{"compound": "LuF₃", "space_group": "Pm3̄m", "system": "neutral Lu-site vacancy, 32-atom cell", "method": "HSE06", "calculated energy separation between the highest filled and lowest empty states [eV]": 3.904, "total spin moment ms of the cell [μ_B]": 3, "largest on-site spin moment [μ_B]": 0.484}
{"compound": "Rb₂PdF₂Cl₂", "space_group": "Pmm2", "system": "substitutional K impurity at the Rb site (site 2 of 2), 1 in 8", "method": "DD-r2SCANH", "calculated energy separation between the highest filled and lowest empty states [eV]": 5.974}
{"compound": "CaPd₃S₄", "space_group": "Pm3̄n", "system": "neutral Pd-site vacancy, 32-atom cell", "method": "LDA", "calculated energy separation between the highest filled and lowest empty states [eV]": 0.000}
{"compound": "Na₂LaBiTe₄", "space_group": "P2/m", "system": "neutral native Bi interstitial, 32-atom cell", "method": "HSE06", "calculated energy separation between the highest filled and lowest empty states [eV]": 0.371, "total spin moment ms of the cell [μ_B]": 1, "largest on-site spin moment [μ_B]": 0.234}